Computed values

Crystal, Symmetry, Case, Functional, Remark, Result
Mg5Au3, P63/mcm, -, DFT-PBEsol, doubtful, electronic density of states near the Fermi level (within about 0.4 eV) 0.327 states/eV per atom
BaZnAlSi2, No. 119, "neutral silicon vacancy (V_Si), calculated in a cell of 25 atoms", DFT-PBEsol, -, electronic density of states near the Fermi level (within about 0.4 eV) 0.357 states/eV per atom
MnCoPdAu6, No. 8, -, DFT-HSE06, -, electronic density of states near the Fermi level (within about 0.4 eV) 0.253 states/eV per atom; spin polarization near the Fermi level -7.59 %; maximum site-projected spin moment 4.557 μB; ΔH_mix relative to Mn2PdAu6 (C2/m) and Co2PdAu6 (C2/m) 3.313 meV/atom
CaMg4Sn3, No. 123, "cadmium dopant on a magnesium site (Cd_Mg), doped with 25% cadmium", AM05, -, electronic density of states near the Fermi level (within about 0.4 eV) 0.319 states/eV per atom
Ag3GaBi3S8, No. 166, "neutral silver self-interstitial (Ag_i), calculated in a cell of 30 atoms", r²SCAN+D3(BJ)+SOC, -, electronic density of states near the Fermi level (within about 0.4 eV) 0.210 states/eV per atom
V3B2, No. 127, "nickel dopant on a vanadium site (Ni_V) (12-fold site), doped with 16.7% nickel", DFT (LDA), -, electronic density of states near the Fermi level (within about 0.4 eV) 0.618 states/eV per atom
Li2ScMnSe4, No. 10, -, DFT-HSE06, -, electronic density of states near the Fermi level (within about 0.4 eV) 0.167 states/eV per atom; spin polarization near the Fermi level 95.34 %; maximum site-projected spin moment 4.199 μB
V3Al, Cmmm, "neutral Al vacancy, 36-atom cell", DFT-HSE06, -, electronic density of states near the Fermi level (within about 0.4 eV) 0.814 states/eV per atom